PBEsol (partly with r2SCAN force constants) + T-matrix and Boltzmann transport gives platinum on the indium site in IGZO (space group No. 160) (ordered model, charge +1, no free-carrier scattering, 1e20 defects/cm³, averaged over directions) (remark: the same calculation in r2SCAN missed its lab check on dopants that give free carriers; the defect's scattering is probably a little low; the real, disordered material conducts heat much less well) a 300 K lattice thermal conductivity with phonon MFPs boundary-limited to 20 nm of 5.09 W/(m K), a 300 K lattice thermal conductivity with phonon MFPs boundary-limited to 100 nm of 8.87 W/(m K) and a 300 K lattice thermal conductivity with phonon MFPs boundary-limited to 1000 nm of 15.0 W/(m K).